{"formula": "the reaction MoCp2* + O* → Mo(cyclo[CCHCHCHCH])(Cp)* + OH* on Mo(111)", "xc": "harmonic transition-state theory on rev-vdW-DF2", "remark": "this method missed its lab check on barriers; an adsorbate's ring lies on the surface, and has nearly left its metal", "log10 of the backward rate constant in s⁻¹ (300 °C, per site at unit coverages)": 6.6}